DFT results

At the rSCAN level, zirconium dialuminide (space group #70) shows a computed electronic band gap of 0.00 eV. In experiments on ZrAl2 (P63/mmc), the band gap is 0 eV (a metal, no gap).
At the GW (G₀W₀@PBE) level, WO3 (space group P4/nmm) (+3% uniaxial strain along [110]) shows a computed electronic band gap of 0.82 eV. In the lab, unstrained WO3 (γ, monoclinic I) shows a band gap of 2.6 eV (298 K).
According to HSE06@PBE, rock salt sodium fluoride (space group #225) (biaxial ε_∥ = +1%, (001) plane) has a computed electronic band gap of 8.63 eV. In the lab, unstrained NaF (Fm-3m) shows a band gap of 11.5 eV (approximate).
At the HSE06@PBE level, PbHgS2 (space group R3m) shows a computed electronic band gap of 1.37 eV.
According to PBE+D4, In₄TeSe₂S (space group #156) (P3m1 atomic arrangement with 0% mixed pairs) has a computed electronic band gap of 0.21 eV.
According to PBE, Cu₂GaScO₄ (space group #164) (shear strain of +1.8% between the [112̄0] and [0001] directions) has a computed electronic band gap of 1.01 eV.
At the HSE06@PBE level, an atomically thin sheet of cadmium iodide shows a computed electronic band gap of 3.37 eV.
At the HSE06@PBE level, MgZn5O6 (space group R3) (-1% biaxial strain in the (0001) plane) shows a computed electronic band gap of 2.86 eV.
According to PBE, ZrHf3Si4 (space group Pmm2) (at 6 GPa) has a computed electronic band gap of 0.00 eV.
At the PBE+U level, V2MnCoBi2 (space group R3m) (on the lattice of V2MnCoSb2) shows a computed electronic band gap of 0.50 eV.
According to LDA (VWN), hexagonal GST-147 (space group #164) (+2.4% biaxial strain in (0001), no Poisson relaxation) (remark: doubtful: the gap is so narrow that the bands may be crossed or inverted) has a computed electronic band gap of 0.12 eV. Measurements on GeSb4Te7 (amorphous) find an optical gap of 0.5 eV (film, optical transmission).
At the PBEsol level, hafnium oxide (space group #29) shows a computed electronic band gap of 4.27 eV. When HfO2 (monoclinic, P21/c) is measured, the band gap is 5.8 eV.